Calculated properties

At the RPBE//r2SCAN+rVV10 level, the reaction Al(C2H5)2* + F* → Al vacancy + AlF(C2H5)2(g) at a top Al atom (originally bonded to 6 F) on 6-coordinate surface site on α-AlF3(01-12) (surface unit cell of 1.92 nm²) (remark: not checked against measurements; a state may be metastable) shows a desorption energy of the etch product of 1.32 eV.

According to r2SCAN+rVV10, the reaction Sn(en)* + 4 F* → Sn vacancy + SnF4(en)(g) (en = ethylenediamine) at a top Sn atom (originally bonded to 6 F) on SnF4(001) (surface unit cell of 1.65 nm²) (remark: not checked against measurements) has a desorption energy of the etch product of 4.77 eV.

According to HSE06-D3(BJ)//r2SCAN+rVV10, the reaction Sc(OH)2* + F* → Sc vacancy + ScF(OH)2(g) at a top Sc atom (originally bonded to 5 F) on ScF3(100) (5-fold-coordinated site) (surface unit cell of 1.62 nm²) (remark: not checked against measurements; includes a rearrangement of the surface; the vacancy's form may be peculiar to r2SCAN+rVV10) has a desorption energy of the etch product of 5.98 eV.

At the rev-vdW-DF2//r2SCAN+rVV10 level, the reaction Hf(NMe2)2* + 2 F* → Hf vacancy + HfF2(NMe2)2(g) at a top Hf atom (originally bonded to 6 F; already out on the surface, 6.3 Å from its lattice site) on fluorinated monoclinic HfO2(-111), with 18.3 F per nm² (in a rebuilt form of the surface, 1.31 nm² cell) (remark: not checked against measurements; includes a rearrangement of the surface; the surface has many rebuilt forms, and lower ones may exist; the surface is metastable, as it has a lower form) shows a desorption energy of the etch product of 2.30 eV.

According to r2SCAN+rVV10, the reaction Al(NMe3)2* + 3 F* → Al vacancy + AlF3(NMe3)2(g) at a top Al atom (originally bonded to 3 F and 3 O) on fluorinated α-Al2O3(0001) with 10.2 F/nm² (1.37 nm² cell of a rebuilt version of the surface) (remark: not checked against measurements; a state may be metastable; the surface has many rebuilt forms, and lower ones may exist) has a desorption energy of the etch product of 3.74 eV.

At the ωB97M-V//r2SCAN+rVV10 level, the reaction CoH* + Cl* → CoHCl(g) at the added Co atom (originally bonded to 4 Cl) on CoCl2(10-14) with a single CoCl2 unit added (surface unit cell of 1.49 nm²) (remark: not checked against measurements; a structure isn't fully relaxed) shows a desorption energy of the etch product of 1.47 eV.

According to RPBE//r2SCAN+rVV10, the reaction La(N2H4)* + 3 Cl* → La vacancy + LaCl3(N2H4)(g) at a top La atom (originally bonded to 8 Cl) on LaCl3(10-10) (surface unit cell of 1.96 nm²) (remark: not checked against measurements) has a desorption energy of the etch product of 1.94 eV.

According to ωB97M-V//r2SCAN+rVV10, the reaction Cu(py)* + Br* → Cu vacancy + CuBr(py)(g) (py = pyridine) at a top Cu atom (originally bonded to 3 Br) on CuBr(110) (1.78 nm² cell) (remark: not checked against measurements; the whole slab distorted, so it may not be the real surface) has a desorption energy of the etch product of 2.08 eV.